{"formula": "Ga2AsTe", "sg": "P63/mmc", "xc": "HSE", "lowest zone-center optical phonon frequency (negative if imaginary) [cm-1]": 27.49}
{"formula": "antiperovskite Sr3SnO", "xc": "TPSS", "mean atomic volume [Å³ per atom]": 27.6}